r2SCAN meta-GGA predicts that orthorhombic Ni$_{14}$ZnAl (space group Amm2, #38) has a N_3d(E$_{F}$) of Ni in states/(eV·Ni atom) of 1.05, a N_3d(E$_{F}$) of Zn in states/(eV·Zn atom) of 0.013 and a N_3p(E$_{F}$) of Al in states/(eV·Al atom) of 0.22.